crystal; symmetry; system; functional; remark; shortest distance between the two F atoms [Å]
Ga7Al7O12F2; R-3; far pair; r2SCAN; -; 4.428
Rb2I2Cl11F; P1; closely spaced dopants; PBEsol; -; 2.647
Re3Cl8F; C2/m; middle pair; r2SCAN+rVV10; doubtful: the cell may not be fully relaxed; 3.755